alpha-Al2O3 [R-3c, No. 167], La–H complex (La_Al–H_i), charge -1, atom: Al with 6 O at 1.74 to 2.14 Å, 3.4 Å from the defect | PBEsol ΔSCF on r2SCAN geometries (remark: such values missed their lab check, which had only other elements) | Al 2p XPS chemical shift relative to the defect-free host -0.67 eV